First-principles data

At the HSE12s level, InGaAl4N4P2 (Cm) shows a computed band gap of 0.00 eV. At the DD-r2SCANH level, AlSiCN (P3m1) (-2.4% axial strain along [11-20] at fixed cross-section) shows a computed band gap of 4.70 eV.